First-principles data

Crystal; Space group; Case; Theory; Remark; ²⁹Si a_iso [MHz]; Anisotropic ²⁹Si hyperfine constant b (A∥ = a + 2b) [MHz]
diamond cubic Si; Fd3̄m, #227; nearest-neighbor Zn_Si–In_Si pair, charge 0, spin 1/2, about Cs symmetry, nucleus: Si with 3 Si at 2.33 to 2.37 Å and 1 Zn at 2.38 Å, with the most spin, mean of 2 alike; PBEsol on HSE06 geometries; "the cell is far too small for this state; the isotropic part lacks core polarization"; -24.0; -10.1
4H-SiC; P63mc; interstitial Ni, 4H polytype, charge +2, spin 1, about C3v symmetry, nucleus: Si with 4 C at 1.87 to 1.93 Å, 3.78 Å from the atom with the most spin, mean of 3 alike; r²SCAN on HSE06 geometries; the isotropic part lacks core polarization; -5.24; -1.04